PoO2 (space group Fm-3m, cubic), (1 1 0)-oriented surface / r²SCAN+rVV10 / surface energy σ: 0.81 J m-2
HfTi2Sn3B2O9N2 (space group P312), (2-1-13) surface / DFT (r2SCAN) / surface energy σ: 0.94 J m-2